Within r²SCAN, La2CuN2 (lanthanum copper nitride) [No. 139] is found to have a ρ × λ (worst axis) of 24.5 ×10⁻¹⁶ Ω m².
La3Rh2Cu2Ge4 (lanthanum rhodium copper germanide) [No. 71] was studied in r²SCAN, where its ρ × λ (worst axis) equals 21.6 ×10⁻¹⁶ Ω m².
Ba3Rh2Zn4 [C2/m] was studied in r²SCAN, where its ρ × λ (worst axis) equals 35.2 ×10⁻¹⁶ Ω m².
Within r²SCAN, the Sc-Mg-Ga compound Sc3Mg2Ga4 [No. 12] is found to have a ρ × λ (worst axis) of 22.1 ×10⁻¹⁶ Ω m².
the La-Ir-Cu-Zn compound LaIrCuZn [No. 160] was studied in r²SCAN, where its ρ × λ (worst axis) equals 21.9 ×10⁻¹⁶ Ω m².
Within r²SCAN, the Ce-Zn-In compound CeZnIn [No. 194] is found to have a ρ × λ (worst axis) of 52.9 ×10⁻¹⁶ Ω m².
V12AlSn2Sb (vanadium aluminum tin antimonide) [No. 47] was studied in r²SCAN, where its ρ × λ (worst axis) equals 22.6 ×10⁻¹⁶ Ω m².
the Sr-Ca-Zn compound SrCa2Zn2 [No. 65] was studied in r²SCAN, where its ρ × λ (worst axis) equals 29.9 ×10⁻¹⁶ Ω m².
Hg2InCl (mercury indium chloride) [No. 63] was studied in r2SCAN+rVV10, where its ρ × λ (worst axis) equals 308 ×10⁻¹⁶ Ω m².
Within r²SCAN, WMo [Cmme] is found to have a ρ × λ (worst axis) of 8.82 ×10⁻¹⁶ Ω m².
LaZnZr2N4 (lanthanum zinc zirconium nitride) [No. 63] was studied in r²SCAN, where its ρ × λ (worst axis) equals 93.9 ×10⁻¹⁶ Ω m².
Within r²SCAN, La2FeZnC (lanthanum iron zinc carbide) [No. 123] is found to have a ρ × λ (worst axis) of 38.4 ×10⁻¹⁶ Ω m².
CuNiS2 [P-4m2] was studied in r²SCAN, where its ρ × λ (worst axis) equals 42.7 ×10⁻¹⁶ Ω m².
DyWC2 (dysprosium tungsten carbide) [No. 62] was studied in r²SCAN, where its ρ × λ (worst axis) equals 32.8 ×10⁻¹⁶ Ω m².
Within r²SCAN, the La-Ag-Ga compound La3AgGa [No. 63] is found to have a ρ × λ (worst axis) of 48.2 ×10⁻¹⁶ Ω m² and a spin polarisation of the current of -7 %.
Within r²SCAN, the Sr-Cu-Ga compound SrCu2Ga [No. 194] is found to have a ρ × λ (worst axis) of 48.6 ×10⁻¹⁶ Ω m².
Within r²SCAN, the Ta-Ni-Ir compound TaNiIr [No. 63] is found to have a ρ × λ (worst axis) of 26.6 ×10⁻¹⁶ Ω m².
Within r²SCAN, Mg5Rh [C2/m] is found to have a ρ × λ (worst axis) of 19.7 ×10⁻¹⁶ Ω m².
the Sc-Cu-Ga-Al compound Sc2Cu4Ga3Al [No. 115] was studied in r²SCAN, where its ρ × λ (worst axis) equals 12.2 ×10⁻¹⁶ Ω m².
Within r²SCAN, the Ca-Au-Zn compound Ca5AuZn2 [No. 140] is found to have a ρ × λ (worst axis) of 26.9 ×10⁻¹⁶ Ω m².
Within r²SCAN, NiSnTe (nickel tin telluride) [No. 31] is found to have a ρ × λ (worst axis) of 28.3 ×10⁻¹⁶ Ω m².
Within r²SCAN, Mo4ZnAlC2 (molybdenum zinc aluminum carbide) [No. 187] is found to have a ρ × λ (worst axis) of 37.4 ×10⁻¹⁶ Ω m².
Sr3Pt2P3 (strontium platinum phosphide) [No. 63] was studied in r²SCAN, where its ρ × λ (worst axis) equals 139 ×10⁻¹⁶ Ω m².
FeNi2GaN (iron nickel gallium nitride) [No. 123] was studied in r²SCAN, where its ρ × λ (worst axis) equals 27.7 ×10⁻¹⁶ Ω m² and its spin polarisation of the current equals 23 %.
Within r2SCAN+U, brownmillerite Ca2MnGaO5 [No. 62] is found to have a ρ × λ (worst axis) of 170 ×10⁻¹⁶ Ω m² and a spin polarisation of the current of 100 %.
the Ba-Au-Al compound BaAuAl2 [No. 160] was studied in r²SCAN, where its ρ × λ (worst axis) equals 21.6 ×10⁻¹⁶ Ω m².
Within r²SCAN, the Ta-Zn-In compound TaZn2In [No. 123] is found to have a ρ × λ (worst axis) of 18.5 ×10⁻¹⁶ Ω m².
Within r²SCAN, the Hf-Ta-Mn-Fe compound Hf3TaMn3Fe5 [No. 156] is found to have a ρ × λ (worst axis) of 30.9 ×10⁻¹⁶ Ω m² and a spin polarisation of the current of 14 %.
Within r²SCAN, YMnRuSi2 [I-4m2] is found to have a ρ × λ (worst axis) of 22.1 ×10⁻¹⁶ Ω m² and a spin polarisation of the current of 43 %.
Within r²SCAN, the Zr-Nb-Ir compound Zr6NbIr5 [No. 65] is found to have a ρ × λ (worst axis) of 16.4 ×10⁻¹⁶ Ω m².
Ti2NbC (titanium niobium carbide) [No. 166] was studied in r²SCAN, where its ρ × λ (worst axis) equals 10.8 ×10⁻¹⁶ Ω m².
Within r²SCAN, CaNiSi2 (calcium nickel silicide) [No. 63] is found to have a ρ × λ (worst axis) of 20.3 ×10⁻¹⁶ Ω m².